orthorhombic HfNbSn (Fmm2, No. 42) | PBEsol+DMFT | maximum dynamically screened moment of a d shell in the paramagnetic state 0.203 Bohr magnetons | maximum instantaneous local moment of a d shell 1.770 Bohr magnetons | quasi-particle mass in units of the bare band mass 1.103
tetragonal BaScGa (P4/nmm, No. 129) | HSE06 | second-order elastic constant C33 51.66 GPa | second-order elastic constant C44 14.98 GPa | Poisson's ratio (Hill) 0.244 | longitudinal sound velocity vl (polycrystalline) 3.745 km s⁻¹ | isotropic aggregate VS 2.178 km s⁻¹ | Debye temperature from elastic wave velocities 228.4 K
tetragonal Cd2SeTe (P-4m2, No. 115), -2.25% uniaxial strain along [001], other dimensions held | LMBJ | calculated minimum direct band gap 1.692 eV
monoclinic MgMn3SeTe3 (C2, No. 5) | PBEsol | average distance from the Se site to its 4 nearest neighbors 2.500 angstrom
rhombohedral Co4P4SeS3 (R3, No. 146) | GW (G₀W₀@r2SCAN) | calculated Eg 1.95 eV
hexagonal Al3As2Sb (P6_3mc, No. 186) | PBEsol | electron effective mass 0.11 m0
tetragonal TiPd4 (I4/m, No. 87), on the lattice of CrPd4 | MACE-MPA-0 (machine-learned potential) | min. optical phonon freq. at Γ (imag. as negative) 111.0 cm-1
monoclinic RuO4 (C2/c, No. 15), at 1.5 GPa | rVV10 | calculated minimum direct band gap 2.232 eV
triclinic LaNiO4 (P-1, No. 2) | r²SCAN | atomic volume 12.8 Å^3/atom
ZrTa3C4 (Pm-3m) | r²SCAN | atomic volume 11.5 Å^3/atom
tetragonal SnPb2CGe2 (I-4m2, No. 119) | r²SCAN | lattice parameter a 4.183 angstrom | c lattice constant 18.02 angstrom | ρ 7.272 g/cm^3 | ⟨dNN⟩ 2.520 angstrom | minimum distance from C to its nearest neighbors 2.422 angstrom | longest C–X distance (X = first-shell neighbor) 2.422 angstrom
tetragonal TiRhAl6 (P4/mmm, No. 123) | LDA (remark: doubtful: it includes the strain energy of another functional's geometry) | heat of formation -0.43 eV/atom